formula & space group & case & functional & remark & result \\
\hline
PdAl$_{2}$ & Fm$\bar{3}$m & r2SCAN structure & r2SCAN + Boltzmann transport with a constant mean free path & this method missed its lab check & ordinary weak-field Hall coefficient at 295 K (negative if electron-like) 0.535 ×10⁻¹⁰ m³/C \\
dissociation of adsorbed SiH$_{3}$F into adsorbed SiH$_{3}$ and F on Mo(111) & - & - & harmonic transition-state theory on RPBE//rev-vdW-DF2 & it probably has a faster way to split; DFT didn't follow the whole path & log10 of the forward rate constant in s⁻¹ (200 °C) 11.5; log10 of the forward rate constant in s⁻¹ (300 °C) 11.8; log10 of the forward rate constant in s⁻¹ (400 °C) 12.1; log10 of the backward rate constant in s⁻¹ (300 °C, per site at unit coverages) -1.0; log10 of the reaction probability per collision from the gas (300 °C) 0.0 \\
N2O adsorbed on bare Rh(111) & - & coverage 1.01 per nm², intact & vdW-DF2 & at best metastable, as a reacted form is lower in r2SCAN+rVV10 & shortest bond from adsorbate N to surface Rh 2.04 Å \\
bare Co(0001) & - & F atom (bonded to 3 Co of the surface; one of 2 alike) of reacted F2 (split into 2 × F (on Co)), coverage 1.19 per nm² & r2SCAN on r2SCAN+rVV10 geometries & other products may be lower & Bader charge of F (ground state) -0.69 e; Bader charge of F (with the core hole, counting its charge) -0.05 e; adsorbate's gain of Bader electrons with the core hole (which overstates the charge transfer) 0.38 \\